Calculated properties

Formula; Space group; System; Method; WF [eV]
Sc3Ir5Si2; P4/mbm, No. 127; (311) face; r2SCAN+rVV10; 4.41
SrRhSi2; P2_1/m, No. 11; (013) face; r2SCAN; 3.36
K6PdGe2; R-3m, No. 166; (0001) face; r2SCAN; 1.84
A15 W3Si; -; (111) face; r2SCAN; 4.28
FeCo2; P4/mmm, No. 123; (110) face; RPBE; 4.63
Zr2Ru5SiB2; P4/mbm, No. 127; (100) face; r2SCAN; 4.05
ZrZn; Pm-3m; (110) surface; r2SCAN; 4.09
V5SiC2; Immm, No. 71; (010) face; r2SCAN; 3.42
NiVTe2; Pmna; (010) surface; r2SCAN; 4.67
cementite-type Pd3P; -; (110) face; r2SCAN; 5.00
Ta5W; C2/m, No. 12; (310) face; r2SCAN+rVV10; 4.94
TiVMo2; Fm-3m, No. 225; (211) face; r2SCAN; 3.96
Ba2RhCu; P6_3/mmc, No. 194; (0001) face; r2SCAN+rVV10; 2.61
CaMgCu4; F-43m, No. 216; (100) face; r2SCAN; 3.67
LiMg2Ag2; Cmcm, No. 63; (131) face; r2SCAN; 3.53
Fe2Ir; Cmcm, No. 63; (131) face; r2SCAN; 4.94
Th2Al; I4/mcm, No. 140; (112) face; r2SCAN+rVV10; 3.37
Hf2TiN2; C2/m, No. 12; (010) face; r2SCAN; 3.39
Mg8Al; C2/m, No. 12; (001) face; r2SCAN+rVV10; 3.91
orthorhombic Ti2NbAl; -; (010) face; r2SCAN; 4.53
LaGdO2; R-3m, No. 166; (10-14) face; r2SCAN; 2.65
Sc2PdIn; Fm-3m, No. 225; (311) face; r2SCAN; 3.64
Ni4Au2Si7; C2/m; (100) surface, no spin; r2SCAN; 4.87
UCrC2; Pnma, No. 62; (111) face; r2SCAN; 3.54